Simulation summary

ωB97X-D3(BJ) gives gaseous GeEt3 (name: triethylgermanium) a center–ligand internuclear distance R(Ge–C) of 1.974 Å and an angle subtended at Ge by two C atoms of 109 degrees.

ωB97X-D3(BJ) gives gaseous GeMe3(OSiMe3) (name: trimethyl(trimethylsiloxy)germane) a center–ligand internuclear distance R(Ge–C) of 1.945 Å, an interatomic distance d(Ge-O) of 1.783 Å, a smallest angle between two Ge–C bonds at the same Ge atom of 111 degrees, a largest ∠C–Ge–C of 112 degrees, a C-Ge-O bond angle (min.) of 105 degrees and a widest angle at germanium between Ge–C and Ge–O bonds of 109 degrees.